DFT results

Q: What does r²SCAN+rVV10 give for monoclinic Na6 Se7 Sn2 (C2/c)?
A: The enthalpy of formation is -1.0 eV/atom.

Q: What does r2SCAN give for tetragonal Cu1 Hf1 Ti1 (P4/nmm)?
A: The enthalpy of formation is -0.1 eV/atom.

Q: What does r2SCAN give for cubic As4 Ni8 Pd3 (Fm3̄m)?
A: The enthalpy of formation is -0.3 eV/atom.

Q: What does r²SCAN+D4 give for MoO2Br2 (Cc)?
A: The enthalpy of formation is -1.4 eV/atom.
In the lab, MoO2Br2 (phase not stated) shows a formation enthalpy of -641 kJ/mol (298 K, hydrolysis calorimetry).